DFT results

Formula; Space group; System; Functional; Magnetic moment [μB/atom]
CoPtPdCu; P4mm; ↑↑ spin arrangement; AM05; 0.63
SmTlTe2; R-3m; -; PBEsol+SOC; 1.30